Calculated properties

compound  space group  experimental value  method  B0 [GPa]
YVO4  I41/amd  bulk modulus 138 GPa  DFT-r2SCAN  141